Calculated properties

ScMnPb (P63/mmc) by PBEsol → polycrystalline Poisson's ratio ν (Hill average) 0.278, polycrystalline P-wave velocity 3.970 km s⁻¹, speed of sound (shear waves, polycrystal) 2.201 km s⁻¹, Debye temperature derived from elastic moduli 272.9 K
GaAl4As4Bi (I-4m2) by GW (G₀W₀@HSE06) → computed lowest direct band-gap energy E_dir 1.531 eV
ScTiPt4Al2 (P4/mmm), on the lattice of ScTiNi4Al2 by BLYP → density of states N(E) averaged over approximately E_F ± 0.2 eV 0.572 states/eV per atom
BaNi3Ag2 (P6/mmm), on the lattice of BaPt3Ag2 by r2SCAN → magnetic moment 0.3 μB per atom
RhCu2 (P-3m1) by HISS → atomic volume 13 Å3/atom
KN3 (R-3m), +6.75% shear strain between [1-100] and [11-20] by r2SCAN → mean nearest-neighbour (NN) spacing 1.593 angstrom, shortest bond length from K to its first coordination sphere 2.845 angstrom, longest K–X distance (X = first-shell neighbor) 2.870 angstrom
Sc2C (R-3m) by PBEsol → K_0 83 GPa
HfRh2Al (Fm-3m) by optB88-vdW (remark: without LO-TO splitting) → top zone-centre optical mode 266 cm^-1